Within rev-vdW-DF2, delta-dinickel silicide is found to have a ΔHf of -0.53 eV per atom. When Ni2Si (Pnma) is measured, the formation enthalpy is -132 kJ/mol (anti-PbCl2 type, low-temperature form, 298 K). Within DFT (r2SCAN), a Si dangling bond (backed by three Si, a centre of the Pb family) with added S near the interface of Si4O5N2 on (001)-oriented Si (z = 0.9 Å into Si, with z = 0 at interface 1) (remark: one site in one model; shallow levels aren't counted; a lower structure may be missing; the passivant also bonds to other atoms; a nearby site is lower; a lower state of another sort isn't counted; includes a wider rearrangement of the stack) is found to have a stable charge state at the Si VBM of 1 e and a stable charge state at the Si CBM of -1 e. Cu(NH3)3(OH)(H2O)⁺ (aq) (square pyramidal, doublet) was studied in ωB97M-V/SMD//B3LYP-D4 with 12 explicit outer waters, where its net IAO charge on the outer-sphere waters equals -0.03 e. Within HSE06 on r²SCAN geometries, an O atom (bonded to 2 In, 1 Ga and 1 Zn; 3.12 Å from the defect) at an O vacancy (charge 0; the missing O was bonded to 1 In, 1 Ga and 1 Zn; nearest metals Ga at 1.7 Å, Zn at 1.8 Å, In at 2.4 Å, Zn at 3.2 Å and In at 3.4 Å) in non-crystalline InGaZnO4 (remark: such values missed their lab check; a learned potential made the glass) is found to have a ¹⁷O quadrupole coupling C_Q (eQV_zz/h) of -2.76 MHz.